{"compound": "orthorhombic SrCa3Pt2", "space_group": "Pmc21", "method": "r2SCAN", "4d-projected local density of states at the Fermi level per eV per strontium atom": 0.30, "3d-projected local density of states at the Fermi level per eV per calcium atom": 0.23, "5d-projected local density of states at the Fermi level per eV per platinum atom": 0.066}
{"compound": "BaCa19", "space_group": "P4/mmm", "method": "r2SCAN", "5d-projected local density of states at the Fermi level per eV per barium atom": 1.53, "3d-projected local density of states at the Fermi level per eV per calcium atom": 0.87}
{"compound": "orthorhombic HfPt2Zn", "space_group": "Pmmn", "method": "r2SCAN", "5d-projected local density of states at the Fermi level per eV per hafnium atom": 0.51, "5d-projected local density of states at the Fermi level per eV per platinum atom": 0.16, "3d-projected local density of states at the Fermi level per eV per zinc atom": 0.009}
{"compound": "tetragonal Pd12CuIn3", "space_group": "P4/mmm", "method": "r2SCAN", "4d-projected local density of states at the Fermi level per eV per palladium atom": 0.70, "3d-projected local density of states at the Fermi level per eV per copper atom": 0.19, "5s-projected local density of states at the Fermi level per eV per indium atom": 0.15, "5p-projected local density of states at the Fermi level per eV per indium atom": 0.16}
{"compound": "Ba6Au3N2", "space_group": "I4/mmm", "method": "r2SCAN", "5d-projected local density of states at the Fermi level per eV per barium atom": 0.56, "5d-projected local density of states at the Fermi level per eV per gold atom": 0.023, "2p-projected local density of states at the Fermi level per eV per nitrogen atom": 0.21}
{"compound": "MgRh3B", "space_group": "Amm2", "method": "r2SCAN", "4d-projected local density of states at the Fermi level per eV per rhodium atom": 1.02, "2p-projected local density of states at the Fermi level per eV per boron atom": 0.13}
{"compound": "trigonal MgTa3Fe8", "space_group": "P3m1", "method": "r2SCAN", "5d-projected local density of states at the Fermi level per eV per tantalum atom": 0.90, "3d-projected local density of states at the Fermi level per eV per iron atom": 0.56}
{"compound": "tetragonal MnPt4Cu4", "space_group": "I4/mmm", "method": "r2SCAN", "3d-projected local density of states at the Fermi level per eV per manganese atom": 0.30, "5d-projected local density of states at the Fermi level per eV per platinum atom": 0.59, "3d-projected local density of states at the Fermi level per eV per copper atom": 0.21}
{"compound": "orthorhombic YCo2SnC", "space_group": "Cmcm", "method": "r2SCAN", "4d-projected local density of states at the Fermi level per eV per yttrium atom": 0.32, "3d-projected local density of states at the Fermi level per eV per cobalt atom": 0.68, "5s-projected local density of states at the Fermi level per eV per tin atom": 0.018, "5p-projected local density of states at the Fermi level per eV per tin atom": 0.18, "2p-projected local density of states at the Fermi level per eV per carbon atom": 0.24}
{"compound": "monoclinic Mg8AgZn2", "space_group": "C2/m", "method": "r2SCAN", "4d-projected local density of states at the Fermi level per eV per silver atom": 0.021, "3d-projected local density of states at the Fermi level per eV per zinc atom": 0.004}
{"compound": "YNiRhIn", "space_group": "F-43m", "method": "r2SCAN", "4d-projected local density of states at the Fermi level per eV per yttrium atom": 0.49, "3d-projected local density of states at the Fermi level per eV per nickel atom": 1.09, "4d-projected local density of states at the Fermi level per eV per rhodium atom": 0.80, "5s-projected local density of states at the Fermi level per eV per indium atom": 0.038, "5p-projected local density of states at the Fermi level per eV per indium atom": 0.55}
{"compound": "Y3Ir6P5", "space_group": "Pmmn", "method": "r2SCAN", "4d-projected local density of states at the Fermi level per eV per yttrium atom": 0.43, "5d-projected local density of states at the Fermi level per eV per iridium atom": 0.33, "3p-projected local density of states at the Fermi level per eV per phosphorus atom": 0.19}